Computed values

| compound | space group | case | method | volume in PBE [Å³ per atom] | formation energy in PBE [eV per atom] |
|---|---|---|---|---|---|
| In$_2$Sn$_7$ intermetallic | #166 | compare: mixture | GGA-PBE | 28.16 | 0.038 |
| lithium tin fluoride LiSnF$_3$ | #160 | compare: mixture | GGA-PBE | 14.68 | -2.522 |
| tungsten digermanide | #139 | compare: elements | GGA-PBE | 15.44 | 0.075 |